DFT results

- B2 TiCo: SCAN volume per atom 13.3 Å^3/atom
- Cd2MgN2 in I4/mmm: MACE-MPA-0 (machine-learned potential) volume per atom 15.2 Å^3/atom
- Zn5HgTe6 in #156: Stillinger-Weber (force field) volume per atom 29.2 Å^3/atom
- Er3V2Se8 in #167: PBE volume per atom 24.1 Å^3/atom